[GGA-PBEsol] Co₂Pt₅IrSi₈ (space group Cm): E_f = -0.75 eV atom⁻¹
[GGA-PBE] wurtzite SiGe (space group P6₃mc): bulk modulus K = 75 GPa
[GGA-PBE] MgZn₃O₄ (space group Pmm2): energy relative to the ordered I-42m structure = 1.146 meV/atom
[vdW-DF-cx] In4P3As (space group Pmm2): hole effective mass (harmonic mean over directions) = 0.080 m₀
[GGA-PBE] FeAu₂Ni (space group P4/mmm), cell parameters taken from FePt₂Ni: net spin moment = 0.94 Bohr magnetons per atom
[GGA-PBEsol] NbSn₂S₄Se₂ (space group P3m1) (remark: doubtful: it includes the strain energy of another functional's geometry): E_f = -0.53 eV atom⁻¹
[AM05] TaSbO5 (space group I4mm): effective mass of electrons = 0.91 m₀
[GGA-PBEsol] MnNi₃Al₂ (space group P4/mmm): atomic volume = 11.8 Å3/atom
[GGA-PBE] cubic perovskite PbSnO3 (space group Pm-3m): E_f = -1.39 eV atom⁻¹
[MACE-MPA-0 (machine-learned potential)] Co2RuSi6 (space group Immm) (remark: doubtful: it relaxed to a cell whose proportions differ from the given one's by over 8%): atomic volume = 13.6 Å3/atom
[GGA-PBEsol] In2Ga3AlSb6 (space group Pmm2), -1.2% biaxial strain in the (100) plane: lattice parameter a = 4.464 Å, b-axis lattice constant = 13.14 Å, lattice parameter c = 6.184 Å, ρ_calc = 5.477 g/cc, mean nearest-neighbor separation = 2.670 Å, minimum first-shell coordination distance d_min of In = 2.780 Å
[vdW-DF-cx] Al₃B₅N₈ (space group Pmm2), 3 GPa: hole effective mass (harmonic mean over directions) = 1.387 m₀
[PBE+SOC] ZrSnSe₃Te, 2D sheet: DOS within ~0.2 eV of EF = 0.187 states/eV per atom
[GGA-PBEsol] Ga3AlAs4 (space group Cc): E_f = -0.33 eV atom⁻¹
[PW91] NbRu₂Ti (space group Fm-3m) (remark: doubtful): DOS within ~0.2 eV of EF = 0.893 states/eV per atom
[LDA] WMo₆CrN₈ (space group Pm), (001)-plane biaxial strain: -1%: maximum distance from N to its first-shell neighbors = 2.201 Å, εzz (z normal to the (001) plane) = 0.564 %